Computed values

[DD-r2SCAN] alpha-Al₂O₃, Hᵢ-N_O pair, minimum-energy configuration at every charge state (remark: the pair may not be bound; not checked against measurements): (2−/0) CTL above the VBM = 8.11 eV, pressure coefficient of the (0/-2) transition level relative to the valence band maximum = 18 meV/GPa, pressure coefficient of EC − ε(0/-2) = 33 meV/GPa
[scalar-relativistic r2SCAN] an isolated pair of neutral Cs and Ir atoms, lowest electronic state found, spin-unrestricted: S² expectation value at an internuclear distance of 0.4 Å = 2.01, S² expectation value at an internuclear distance of 0.45 Å = 2.00, S² expectation value at an internuclear distance of 0.5 Å = 2.01, S² expectation value at an internuclear distance of 0.6 Å = 2.02, S² expectation value at an internuclear distance of 0.7 Å = 2.01, S² expectation value at an internuclear distance of 0.8 Å = 2.00
[r2SCAN on PBEsol geometries] Rh (space group Fm3̄m), Sc on Rh's site at the 1/2⟨110⟩ edge dislocation, 1/2⟨110⟩(111) slip system, dislocation line along ⟨112⟩, one defect every 9.3 Å along the dislocation (remark: this method missed its lab check in other metals): binding energy to the dislocation (positive = attractive) = 0.65 eV
[vdW-DF2] ZrCl4 adsorbed on bare TiN(100), coverage 0.86 per nm², intact (remark: the same calculation in r2SCAN+rVV10 missed its lab check): adsorption energy, defined as E(adsorbate/surface) − E(surface) − E(free adsorbate) = -2.81 eV